Calculated properties

When isolated Nb atom on substrate-free 1H-WSe2 single layer with a same-side Se vacancy pair on nearest-neighbour sites of the upper face is calculated with r²SCAN+rVV10 (remark: this method missed its lab check; the top is a crossing of two electronic states), the energy relative to the free atom (at the transition state for passing through) is -2.06 eV, the energy relative to bulk Nb (at the transition state for passing through) is 4.70 eV and the energy relative to an adatom on the pristine sheet (at the transition state for passing through) is -0.36 eV.
When one C atom on free-standing monolayer 1H-MoS2 with a double S vacancy spanning both faces at minimum separation is calculated with RPBE-D3(0) on r²SCAN+rVV10 geometries (remark: r2SCAN+rVV10 missed the one such barrier measured; partly strain, at r2SCAN+rVV10's lattice constant), the energy relative to the free atom (at the transition state for passing through) is -7.20 eV.